First-principles data

orthorhombic In1 N4 Sc2 Y1 in Pmm2 was studied in WC (remark: doubtful: it includes the strain energy of another functional's geometry), where its mixing energy relative to YScN2 and InScN2 in the Pmmn structure equals 7.462 meV/atom.